Calculated properties

According to PET-OMat-S (machine-learned potential), Mg2SnTe2Se2 (P2) (external pressure of 6 GPa) has a minimum optical phonon frequency ω_min at the Γ point (imaginary modes negative) of 38.94 1/cm.
At the PET-OMAD-S (machine-learned potential) level, InAl3P2Sb2 (R3m) shows a minimum optical phonon frequency ω_min at the Γ point (imaginary modes negative) of 38.66 1/cm.
At the PET-OMat-S+D3(BJ) (machine-learned potential) level, SnTeSe4 (C2/m) shows a minimum optical phonon frequency ω_min at the Γ point (imaginary modes negative) of 50.73 1/cm.
According to HSE06, BaCa2S3 (Immm) has a minimum optical phonon frequency ω_min at the Γ point (imaginary modes negative) of 90.01 1/cm.
According to r²SCAN, Ag2TeI4 (I4/m) has a minimum optical phonon frequency ω_min at the Γ point (imaginary modes negative) of 32.63 1/cm.
At the HSE06 level, Ta2Al3In (Fmmm) shows a minimum optical phonon frequency ω_min at the Γ point (imaginary modes negative) of 43.05 1/cm.
According to SevenNet-l3i5 (machine-learned potential), La4Al4SeS (C2/m) has a minimum optical phonon frequency ω_min at the Γ point (imaginary modes negative) of 69.51 1/cm.
At the PET-OMAD-S (machine-learned potential) level, InGa3Sb2As2 (R3m) shows a minimum optical phonon frequency ω_min at the Γ point (imaginary modes negative) of 32.56 1/cm.
According to HSEsol, YScZn2 (P4/mmm) has a minimum optical phonon frequency ω_min at the Γ point (imaginary modes negative) of 125.2 1/cm.
At the r²SCAN level, MgIr3 (Imm2) (ε_biax = -0.75% in the (001) plane) shows a minimum optical phonon frequency ω_min at the Γ point (imaginary modes negative) of 122.0 1/cm.
According to PET-OMat-S (machine-learned potential), In2SiBi2 (C2/m) has a minimum optical phonon frequency ω_min at the Γ point (imaginary modes negative) of 25.31 1/cm.
At the GGA-PBEsol level, Ca2MgSbBi (Cmc21) shows a minimum optical phonon frequency ω_min at the Γ point (imaginary modes negative) of 44.40 1/cm.